DFT results

Formula; Symmetry; Case; Theory; Remark; Result
Ge2N2S; I4/mmm, #139; -; r2SCAN+SOC; -; average DOS within approximately ±0.2 eV of the Fermi level 0.299 states/eV per atom
La2NiGa; R3m, #160; -; PBEsol; -; "average DOS within approximately ±0.2 eV of the Fermi level 0.919 states/eV per atom; ⟨vF⟩ 3.005 10⁵ m/s; polycrystalline shear modulus in the Voigt-Reuss-Hill approximation 25.70 GPa; VRH-averaged elastic modulus E 61.80 GPa; second-order elastic constant C11 99.43 GPa; second-order elastic constant C12 37.15 GPa"
Zn4Cu2Ga; I4/mmm, #139; with the lattice vectors of Au4Cu2Ga; HSE06; -; average DOS within approximately ±0.2 eV of the Fermi level 0.244 states/eV per atom
CaGeO; P4/nmm; -; LDA; -; average DOS within approximately ±0.2 eV of the Fermi level 0.206 states/eV per atom
TiHfW2N4; Pmm2; -; PBEsol; -; "average DOS within approximately ±0.2 eV of the Fermi level 0.310 states/eV per atom; DOS spin polarization near EF -10.91 %; polycrystalline shear modulus in the Voigt-Reuss-Hill approximation 220.3 GPa; VRH-averaged elastic modulus E 541.2 GPa; maximum local spin moment 0.127 μ_B; Poisson's ratio from the Hill-averaged bulk and shear moduli 0.228"
base-centered orthorhombic (BCO) NiTi; -; -; TM; -; "average DOS within approximately ±0.2 eV of the Fermi level 0.647 states/eV per atom; ⟨vF⟩ 2.202 10⁵ m/s"
Zr3NiAgCuAl3; P-6, #174; -; AM05; -; average DOS within approximately ±0.2 eV of the Fermi level 0.542 states/eV per atom
V2In2N; R-3m, #166; -; PBEsol; doubtful: two programs disagree under PBEsol; "average DOS within approximately ±0.2 eV of the Fermi level 0.926 states/eV per atom; free-carrier plasma energy averaged over all directions 3.976 eV; in-plane Drude plasma frequency 4.294 eV; ωp ∥ c 3.247 eV; product of resistivity and electron mean free path, averaged over directions 9.536 10⁻¹⁶ Ω m²; in-plane ρλ product 8.687 10⁻¹⁶ Ω m²"